Compound & System & Theory & Remark & Result \\
\hline
reduced-density amorphous InGaZnO4 (ρ = 4.75 g cm⁻³) & O atom (bonded to 2 In, 1 Ga and 1 Zn; 3.38 Å from the defect) at an O vacancy (charge +2; the missing O was bonded to 1 In and 3 Zn; nearest metals Zn at 2.0 Å, Zn at 2.5 Å, In at 2.5 Å, Zn at 2.9 Å and Zn at 3.2 Å) & LAK on r²SCAN geometries & such values missed their lab check; a learned potential made the glass & ¹⁷O quadrupole coupling constant (C_Q) 3.37 MHz \\
amorphous In-Ga-Zn-O (In:Ga:Zn = 5:1:3) & O atom (bonded to 1 Ga and 3 Zn; 3.16 Å from the defect) at an O vacancy holding one H (charge +1; as H on metal; the missing O was bonded to 3 In and 1 Zn; nearest metals Zn at 1.9 Å, In at 2.1 Å, In at 2.2 Å, In at 2.8 Å and Zn at 3.0 Å) & LAK on r²SCAN geometries & such values missed their lab check; a learned potential made the glass & ¹⁷O quadrupole coupling constant (C_Q) 1.61 MHz \\
amorphous In-Zn oxide (In:Zn = 1:5) & O atom (bonded to 2 In and 2 Zn; 3.59 Å from the defect) at interstitial H (charge -1; as a hydroxyl; nearest metals Zn at 2.5 Å, Zn at 2.5 Å, Zn at 2.6 Å, Zn at 2.7 Å and In at 2.9 Å) & LAK on r²SCAN geometries & such values missed their lab check; a learned potential made the glass; it may ionize in a larger cell; metals trap two of the electrons, and in HSE06 such forms are almost never as stable as charge +1; includes a lasting rearrangement of the glass & ¹⁷O quadrupole coupling constant (C_Q) 2.60 MHz \\
amorphous In-Ga-Zn-O (In:Ga:Zn = 1:3:2) & O atom (neighbours Ga at 1.84 Å (which has 4 O), Ga at 1.86 Å (4 O), In at 2.24 Å (5 O); 2.74 Å from the defect) at an O vacancy holding one H (charge +1; as H on metal; the missing O was bonded to 2 In and 1 Ga; nearest metals In at 1.9 Å, In at 2.1 Å, Ga at 2.8 Å, Zn at 3.3 Å and Ga at 3.4 Å) & r2SCAN & such values missed their lab check; a learned potential made the glass & ¹⁷O quadrupole coupling constant (C_Q) 6.12 MHz; ηQ 0.38 \\
amorphous In-Ga-Zn-O (In:Ga:Zn = 2:1:3) & O atom (bonded to 1 In, 1 Ga and 1 Zn; 3.30 Å from the defect) at an O vacancy (charge +2; the missing O was bonded to 1 Ga and 3 Zn; nearest metals Zn at 2.3 Å, Zn at 2.4 Å, Zn at 2.6 Å, Ga at 3.0 Å and Zn at 3.4 Å) & LAK on r²SCAN geometries & such values missed their lab check; a learned potential made the glass & ¹⁷O quadrupole coupling constant (C_Q) 5.26 MHz \\
amorphous In-Zn mixed oxide with a molar In-to-Zn ratio of 1:2 & O atom (bonded to 2 In and 2 Zn at 1.93 to 2.26 Å), undefected host, quenched structure no. 5 & r2SCAN & such values missed their lab check; a learned potential made the glass & ¹⁷O quadrupole coupling constant (C_Q) 2.69 MHz; ηQ 0.63 \\
amorphous Ga-Zn mixed oxide with a molar Ga-to-Zn ratio of 5:1 & O atom (bonded to 3 Ga; 3.41 Å from the defect) at an O vacancy (charge 0; the missing O was bonded to 3 Ga; nearest metals Ga at 1.5 Å, Ga at 1.7 Å, Ga at 2.4 Å, Ga at 3.1 Å and Ga at 3.4 Å) & r2SCAN & such values missed their lab check; a learned potential made the glass & ¹⁷O quadrupole coupling constant (C_Q) 4.84 MHz; ηQ 0.32 \\
amorphous In-Ga mixed oxide with a molar In-to-Ga ratio of 1:1 & O atom (bonded to 3 In at 2.07 to 2.11 Å), undefected host, quenched structure no. 7 & r2SCAN & such values missed their lab check; a learned potential made the glass & ¹⁷O quadrupole coupling constant (C_Q) 4.19 MHz; ηQ 0.39 \\
amorphous In-Ga mixed oxide with a molar In-to-Ga ratio of 1:2 & O atom (bonded to 2 In and 2 Ga; 2.64 Å from the defect) at an O vacancy holding one H (charge +1; as H on metal; the missing O was bonded to 3 Ga; nearest metals Ga at 1.9 Å, Ga at 2.3 Å, Ga at 2.7 Å, Ga at 2.9 Å and Ga at 2.9 Å) & HSE06 on r²SCAN geometries & such values missed their lab check; a learned potential made the glass & ¹⁷O quadrupole coupling constant (C_Q) -1.64 MHz \\
amorphous In-Ga mixed oxide with a molar In-to-Ga ratio of 2:1 & O atom (bonded to 2 In and 1 Ga; 2.77 Å from the defect) at two interstitial H from a split H2 (charge 0; as one H on metal and a hydroxyl; the metals nearest to either H are In at 1.7 Å, Ga at 2.5 Å, In at 2.7 Å, In at 2.8 Å and In at 3.0 Å) & r2SCAN & such values missed their lab check; a learned potential made the glass & ¹⁷O quadrupole coupling constant (C_Q) 4.64 MHz; ηQ 0.53 \\
amorphous In-Zn mixed oxide with a molar In-to-Zn ratio of 1:3 & O atom (bonded to 4 Zn at 1.89 to 2.02 Å), undefected host, quenched structure no. 6 & HSE06 on r²SCAN geometries & such values missed their lab check; a learned potential made the glass & ¹⁷O quadrupole coupling constant (C_Q) -2.69 MHz \\
amorphous In-Ga-Zn-O (In:Ga:Zn = 3:2:1) & O atom (bonded to 1 In, 1 Ga and 1 Zn; 3.19 Å from the defect) at an O vacancy (charge 0; the missing O was bonded to 4 In; nearest metals In at 1.7 Å, In at 2.1 Å, In at 2.1 Å, In at 2.3 Å and Ga at 3.3 Å) & HSE06 on r²SCAN geometries & such values missed their lab check; a learned potential made the glass & ¹⁷O quadrupole coupling constant (C_Q) 4.20 MHz \\